crystal	case	functional	remark	result
2H-aluminum nitride	$\mathrm{S_{N}}$ center, charge +1	HSE06	-	on-site force constant of S (softest direction) 17.7 eV/Å²; on-site force constant of S (intermediate direction) 19.0 eV/Å²; on-site force constant of S (stiffest direction) 19.0 eV/Å²
cubic diamond (carbon)	$\mathrm{S_{C}}$ center, charge +2	HSE06	from a small supercell, whose images affect the defect strongly	on-site force constant of S (in any direction) 51.3 eV/Å²